Computed values

compound & space group & method & remark & net spin moment [μB per atom] \\
\hline
Mn8AlSi15O40 & P1 & r2SCAN+U & the magnetic order is undecided & 0.30 \\
K3 Ta1 Te4 & I$\bar{4}$3m & r2SCAN+rVV10 & - & 0.00 \\
N1 Nb2 Se2 & P6$_3$mc & r2SCAN+rVV10 & - & 0.00 \\
B6 Br1 Cs2 K1 O10 & Cm & DFT (r2SCAN) & - & 0.00 \\
Mo1 O4 Ta1 & Cmmm & r2SCAN+U & - & 0.00 \\
Re23 Sc9 Zr4 & P31m & DFT (r2SCAN) & - & 0.00 \\
Ti8Fe8Co15 & F-43m & DFT (r2SCAN) & - & 1.36 \\
Al1 Mn1 Nb4 Si2 & I4/mcm & DFT (r2SCAN) & - & 0.00 \\
Be7 Cu1 S16 Tl1 Zn7 & Cm & DFT (r2SCAN) & - & 0.00 \\
Ga2Mo3O12 & Pbcn & r2SCAN+U & - & 0.00 \\
Cs1 N3 O3 Pa2 Th1 & C2/m & r2SCAN+rVV10 & - & 0.00 \\
hexagonal HoGaO$_3$ & P6$_3$cm & DFT (r2SCAN) & 4f moments left out & 0.00 \\
Cr1 O5 P1 & P4/n & DFT (r2SCAN) & - & 0.14 \\
K2Pd2Se & I4/mmm & DFT (r2SCAN) & - & 0.00 \\
C6 Ge5 V10 & P$\bar{6}$m2 & DFT (r2SCAN) & - & 0.00 \\
tetragonal strontium titanate & - & r2SCAN+U & - & 0.00 \\
Al3 O6 Y1 & C2/c & DFT (r2SCAN) & - & 0.00 \\
Bi1 O2 S1 Sb1 & P$\bar{1}$ & r2SCAN+D4 & - & 0.00 \\
CuBe3AlO5 & R-3m & r2SCAN+U & - & 0.00 \\
B4 Cd3 Li1 Tl1 Zr3 & P3m1 & DFT (r2SCAN) & - & 0.00 \\
Ge3 W5 & P4mm & DFT (r2SCAN) & - & 0.00 \\
Si16 Ta4 V3 W1 & P222 & DFT (r2SCAN) & - & 0.00 \\
Cl6 Ge2 H4 P1 Tl1 & P2$_1$ & r2SCAN+rVV10 & - & 0.00 \\
Al4 O8 Pb1 & C2/m & DFT (r2SCAN) & - & 0.00 \\
ordered Cs$_{0.5}$Rb$_{0.5}$Te & Pmc2$_1$ & r2SCAN+rVV10 & - & 0.00 \\
Al2 Ga1 N3 & Cc & DFT (r2SCAN) & - & 0.00 \\
Co1 Ga2 Mg1 & P2$_1$/c & DFT (r2SCAN) & the magnetic order is undecided & 0.00 \\
N2 Re5 Ru1 & P2/m & DFT (r2SCAN) & - & 0.00 \\
Ge & P222 & r2SCAN+rVV10 & - & 0.00 \\
B2 O6 Si1 Sr1 & R$\bar{3}$ & r2SCAN+rVV10 & - & 0.00 \\
As8 Sb1 Si2 Te6 Y1 & P$\bar{1}$ & DFT (r2SCAN) & - & 0.00 \\
Ni6Cu2N & Fm-3m & DFT (r2SCAN) & - & 0.00 \\